Simulation summary

According to RPBE on rescaled r²SCAN geometries, one boron atom introduced into the amorphous Ti42Si8N50 structure (in one cell, at the highest saddle of the easiest endless path, with nearby atoms N 1.39, Si 1.90, Si 2.14, Ti 2.15 Å away, without zero-point energy) (remark: not checked against measurements; the glass itself settled at a site, which makes this unsure; a cell of the glass isn't fully settled; the settled glass's own saddles weren't calculated, which makes the barrier unsure; for H in metallic glasses such barriers are mostly above the measured ones; a learned potential made the glass) has an energy barrier to diffusion E_diff of 2.95 eV.
At the RPBE on rescaled r²SCAN geometries level, one carbon atom introduced into the amorphous MoN structure (in one cell, at the highest saddle of the easiest endless path, with nearby atoms N 1.95, N 1.97, Mo 2.01, Mo 2.10, Mo 2.15 Å away, without zero-point energy) (remark: not checked against measurements; a most stable site has a host atom moved to another place, and a lower one may have been missed; for H in metallic glasses such barriers are mostly above the measured ones; a learned potential made the glass) shows an energy barrier to diffusion E_diff of 3.24 eV.
At the RPBE on rescaled r²SCAN geometries level, one argon atom introduced into the amorphous Ta2N structure (in one cell, at the highest saddle of the easiest endless path, with nearby atoms Ta 2.38, Ta 2.41, Ta 2.42, N 2.52, Ta 2.56, N 2.58, N 2.73 Å away, without zero-point energy) (remark: not checked against measurements; the glass itself settled at a site, which makes this unsure; the chain of hops may not join up in DFT; for H in metallic glasses such barriers are mostly above the measured ones; a learned potential made the glass) shows an energy barrier to diffusion E_diff of 5.60 eV.
According to r2SCAN meta-GGA, an extra S atom in amorphous WSi2 (in one cell, at the highest saddle of the easiest endless path, with nearby atoms Si 2.17, W 2.36, W 2.37, Si 2.45, W 2.78 Å away, without zero-point energy) (remark: not checked against measurements; a most stable site has a host atom moved to another place, and a lower one may have been missed; for H in metallic glasses such barriers are mostly above the measured ones; a learned potential made the glass) has an energy barrier to diffusion E_diff of 3.08 eV.